{"compound": "NbZn", "space_group": "P4/mmm, tetragonal", "method": "PBEsol+DMFT", "computed E_gap [eV]": 0.00}
{"compound": "Ca4AsSe2Cl", "space_group": "I4/mmm, tetragonal", "system": "on the lattice of Ca4AsS2Cl", "method": "HSE06", "computed E_gap [eV]": 2.08}
{"compound": "Ga3B2P5", "space_group": "Imm2, orthorhombic", "method": "vdW-DF3-opt1", "computed E_gap [eV]": 0.68}
{"compound": "calcium wolframate (CaWO4)", "space_group": "I41/a, tetragonal", "system": "-2% uniaxial strain along [001]", "method": "RS-DDH", "computed E_gap [eV]": 6.68}
{"compound": "LiZnP", "space_group": "F-43m", "method": "HSE06", "computed E_gap [eV]": 1.94, "measured": "band gap = 2.04 eV (half-Heusler)"}
{"compound": "YCuInAl4", "space_group": "P4/mmm", "method": "AM05", "computed E_gap [eV]": 0.00}
{"compound": "methane (CH4)", "space_group": "C2/c, monoclinic", "system": "at 4 GPa", "method": "HSE06+D3", "computed E_gap [eV]": 9.74}
{"compound": "Pd2Ga3", "space_group": "P-3m1, trigonal", "system": "on the lattice of Pd2Al3", "method": "LDA", "computed E_gap [eV]": 0.00}
{"compound": "Na2AcYSe4", "space_group": "P2/m, monoclinic", "method": "mTASK", "computed E_gap [eV]": 3.72}
{"compound": "ordered Sn0.75Ge0.25O2", "space_group": "Cmmm, orthorhombic", "method": "HSE06", "computed E_gap [eV]": 2.87}
{"compound": "Ca2HfZrN4", "space_group": "P2/m", "method": "HSE06", "computed E_gap [eV]": 1.42}
{"compound": "CuAuCdGeTe4", "space_group": "I-4, tetragonal", "system": "on the lattice of CuAuCdSiTe4", "method": "HSE06", "computed E_gap [eV]": 0.41}
{"compound": "HfAgZn4", "space_group": "P4/mmm, tetragonal", "method": "HSE06", "computed E_gap [eV]": 0.00}
{"compound": "MgRh2Si", "space_group": "Fm-3m, cubic", "method": "rSCAN", "computed E_gap [eV]": 0.00}
{"compound": "BaZnAg2Ga", "space_group": "I4mm, tetragonal", "method": "PBEsol", "computed E_gap [eV]": 0.00}
{"compound": "Sn2Pb2S3Se", "space_group": "Pmmm", "method": "HISS+SOC", "computed E_gap [eV]": 0.00}